Calculated properties

When rhombohedral Co₃NiSi₄ [R3, no. 146] is calculated with SevenNet-l3i5 (machine-learned potential), the formation enthalpy is -0.60 eV/atom. When hexagonal NaLaCu₁₀ [P6/mmm, no. 191] is calculated with DFT (PBEsol), the formation enthalpy is -0.01 eV/atom. We ran r2SCAN meta-GGA on orthorhombic ordered PbZr₀.₅Ti₀.₅O₃ [Pmm2, no. 25] (remark: doubtful: it includes the strain energy of another functional's geometry) and found that its formation enthalpy is -2.67 eV/atom. When orthorhombic LaZrNO₂ [I2₁2₁2₁, no. 24] is calculated with r2SCAN meta-GGA, the formation enthalpy is -3.12 eV/atom. When L12 PtNi3 [Pm-3m] is calculated with LAK (remark: doubtful: it includes the strain energy of another functional's geometry), the formation enthalpy is -0.13 eV/atom. When cubic ordered Sn₀.₈₇₅Si₀.₁₂₅ [P-43m, no. 215] is calculated with revTPSS, the formation enthalpy is 0.06 eV/atom. We ran DFT-LDA on TiTaAl2 [P2/m] and found that its formation enthalpy is -0.13 eV/atom. When monoclinic TiNbN₂ [C2/m, no. 12] is calculated with r2SCAN meta-GGA (remark: doubtful: it includes the strain energy of another functional's geometry), the formation enthalpy is -1.52 eV/atom. When orthorhombic CsNaMnO₂ [Cccm, no. 66] is calculated with PBE+U, the formation enthalpy is -1.65 eV/atom. We ran r2SCAN meta-GGA on rutile TiO2 [P42/mnm] and found that its formation enthalpy is -3.36 eV/atom. Measurements on TiO2 (P42/mnm) find a formation enthalpy of -945 kJ/mol (rutile, 298 K). We ran LAK on Sn2HfSiO8 [R3m] (remark: doubtful: it includes the strain energy of another functional's geometry) and found that its formation enthalpy is -2.37 eV/atom. When orthorhombic Co₃RuSi₈ [Pmmm, no. 47] is calculated with DFT (PBEsol), the formation enthalpy is -0.51 eV/atom.